DFT results

compound	space group	functional	shortest distance from B to its first shell of neighbours [Å]	longest distance from B to its first shell of neighbours [Å]
AlBN2	Cm	rev-vdW-DF2	1.439	1.536
AlBP2	Pm	DFT-PBE	1.964	2.214
MnFe2CoB2	Cm	DFT-PBE	2.086	2.168
GaB3N2P2	Cm	PBE+D3(BJ)	1.410	1.665
ScAlB2N4	Pm	DFT-PBEsol	1.520	1.718
AlB7N8	Cm	r2SCAN+D3(BJ)	1.387	1.505
WCrB8	C2/m	DFT-PBEsol	1.743	2.303
Al3B5N8	C2	rev-vdW-DF2	1.449	1.569